Computed values

Cu2Au in No. 141, (0 0 1) surface, film 23.0 angstroms in thickness by r2SCAN+rVV10+SOC → surface energy 1.57 J/m^2
CaInN in P4/nmm, (100) surface, 10.9 Å film by PET-OMat-S (machine-learned potential) → surface energy 0.74 J/m^2